Simulation summary

| Compound | Case | Theory | Remark | Shortest distance from the molecule's O to the surface's H [Å] | Height of the precursor's Ru above the undisturbed layer's top heavy atom [Å] | Net Bader charge of the adsorbed molecule [e] |
|---|---|---|---|---|---|---|
| OH-terminated amorphous SiO2 (4.1 OH nm⁻²) | tricarbonyl(2,3-dimethylbutadiene)ruthenium adsorbed on a full inhibitor layer of acetic acid (bound by AcOH + OH* → C2H3O2* + H2O; 3.4 per nm²), less one molecule per cell,, supercell area of 1.45 nm² | r2SCAN+rVV10 | one patch of a glass that a learned potential made; the slab has a lower form | 2.44 | 0.7 | 0.01 |